formula; system; functional; remark; result
SiH₄ adsorbed on the Si-terminated NbSi₂(101̄2) surface pre-covered by 6.5 Br nm⁻²; 1.53 nm² cell; rev-vdW-DF2; "this method missed its lab check on clean surfaces; the surface itself rearranges"; adsorption energy E_ads (negative = bound) -0.21 eV
SiMe3(NMe2) adsorbed on β-Si3N4(10-10) with 4.5 NH2 and 4.5 NH per nm²; coverage 0.76 per nm², intact; r2SCAN+rVV10; not checked against measurements; adsorption energy (negative if bound) -0.70 eV
WO₂F adsorbed on the O-precovered (4.8 nm⁻²), Si-terminated (112) surface of tetragonal WSi₂; 1.24 nm² cell; r2SCAN+rVV10//rev-vdW-DF2; "the same calculation in rev-vdW-DF2 missed its lab check on clean surfaces; the surface itself rearranges"; "adsorption energy E_ads (negative = bound) -4.63 eV; change in adsorption energy relative to the clean surface (positive = weaker binding) 0.45 eV"
SiCl4 adsorbed on Si-terminated C54-TiSi2(111) precovered with 10.3 Cl per nm²; 1.36 nm² cell; optB88-vdW//rev-vdW-DF2; "the same calculation in rev-vdW-DF2 missed its lab check on clean surfaces; the surface itself rearranges; the layer rearranges into a lower form than its reference; an adsorbed state may be short-lived; the layer has a lower arrangement that the search missed; may include a further rebuilding of the surface"; "adsorption energy E_ads (negative = bound) -0.57 eV; change in adsorption energy relative to the clean surface (positive = weaker binding) -0.08 eV"
dicobalt hexacarbonyl tert-butylacetylene adsorbed on Si(100)-(2×1), with one F on each dimer atom; coverage 0.42 per nm², intact; r2SCAN+rVV10; not checked against measurements; adsorption energy (negative if bound) -0.85 eV
PH₃ adsorbed on α-Al₂O₃(11̄02) fluorinated to 8.2 terminal (μ1) F and 8.2 bridging F per nm²; coverage 0.82 per nm², intact; r2SCAN+rVV10; "not checked against measurements; the surface is metastable, as it has a lower form; a bond of the surface opens"; adsorption energy (negative if bound) -0.63 eV
SiH(NMe2)3 adsorbed on fluorinated anatase TiO2(101), with 5.2 terminal F and 5.2 bridging F per nm²; coverage 0.86 per nm², intact; r2SCAN+rVV10; "not checked against measurements; the gap nearly closes, so it's sensitive to the cell and method; at best metastable, as a reacted form is lower in r2SCAN+rVV10"; adsorption energy (negative if bound) -1.07 eV
WF₆ on unpassivated ZrN(100); coverage 0.73 per nm², intact; r2SCAN+rVV10; this method missed its lab check; adsorption energy (negative if bound) -5.23 eV
SiH3(NMe2) adsorbed on α-quartz SiO2(0001) with 9.7 F per nm²; coverage 0.70 per nm², intact; ωB97M-V//r2SCAN+rVV10; not checked against measurements; adsorption energy (negative if bound) -0.34 eV
HCOOH adsorbed on Ru(0001) precovered with 1.9 (MeCp) per nm²; 1.59 nm² cell; r2SCAN+rVV10//rev-vdW-DF2; the same calculation in rev-vdW-DF2 missed its lab check on clean surfaces; adsorption energy E_ads (negative = bound) -0.98 eV
adsorbed CO₂ on fluorinated bixbyite-phase In₂O₃(111) with a bridging F density of 3.4 nm⁻²; coverage 0.56 per nm², intact; rev-vdW-DF2//r2SCAN+rVV10; "not checked against measurements; a bond of the surface opens"; adsorption energy (negative if bound) -0.15 eV
(CH₃)₂NNH₂ adsorbed on the MeCp-precovered Ir(111) surface (1.9 MeCp/nm²); 1.61 nm² cell; r2SCAN+rVV10//rev-vdW-DF2; the same calculation in rev-vdW-DF2 missed its lab check on clean surfaces; adsorption energy E_ads (negative = bound) -1.57 eV
Mo(C₆H₆)₂ adsorbed on Mo(321) with a precoverage of 6.6 CO nm⁻²; 1.67 nm² cell; rev-vdW-DF2; "this method missed its lab check on clean surfaces; a bond is so stretched that an adsorbate may be little more than its pieces"; adsorption energy E_ads (negative = bound) -3.64 eV
Al(EtCp)Cl2 adsorbed on Al-terminated NiAl(100); -; rev-vdW-DF2; "this method missed its lab check; an adsorbate's ring lies on the surface, and has nearly left its metal"; "adsorption energy E_ads (negative = bound) -3.32 eV; formation energy ΔEf with respect to solid aluminum and gaseous CH₄, HCl and H₂ 1.40 eV"
N₂O(ad) on a Rh(111) slab preloaded with 1.9 acac ligands per nm²; 1.57 nm² cell, acac: acetylacetonate; rev-vdW-DF2; this method missed its lab check on clean surfaces; adsorption energy E_ads (negative = bound) -0.64 eV
cyclo[CH(SiH₃)CHCHCHCH] adsorbed on Mo/Si-terminated tetragonal MoSi₂(110); -; optB88-vdW//rev-vdW-DF2; "the same calculation in rev-vdW-DF2 missed its lab check; some starts fell apart, so it may be short-lived"; "adsorption energy E_ads (negative = bound) -2.24 eV; formation energy referenced to gas-phase SiH₄, CH₄ and H₂ 3.72 eV"